{"compound": "spinel CdGa2O4", "method": "PBEsol", "softest optical mode frequency at q = 0 (negative if unstable) [1/cm]": 129.1, "mean phonon thermal conductivity κph at a temperature of 300 K [W/mK]": 11.54, "orientation-averaged phonon thermal conductivity at room temperature for isotopically pure material [W/mK]": 11.66}
{"compound": "ordered Mg0.25Hg0.125Zn0.625Se", "space_group": "#156", "method": "r2SCAN", "softest optical mode frequency at q = 0 (negative if unstable) [1/cm]": 17.57}